Computed values

Within PBE+U, orthorhombic MnGdSb3 in #57 is found to have a net magnetization of 0.9 Bohr magnetons per atom.

Within PBE, tetragonal NiCo2Fe in #99 (on the lattice of FeCo2Pd) is found to have a ħω_p,c of 5.397 eV, an orientationally averaged ρλ figure of merit of 7.614 10⁻¹⁶ Ω m², an ab-plane ρ × λ of 6.407 10⁻¹⁶ Ω m² and a ρλ along the c-axis of 12.21 10⁻¹⁶ Ω m².

tetragonal Ti2LaKO6 in #123 (-2.4% biaxial strain in the (001) plane, other dimensions held) was studied in AM05 (remark: doubtful), where its directionally averaged hole effective mass (harmonic mean) equals 1.129 m0.

Within PBEsol, BaTi2SnS6 in P4/mmm is found to have a calculated VBM–CBM gap of 0.0 eV.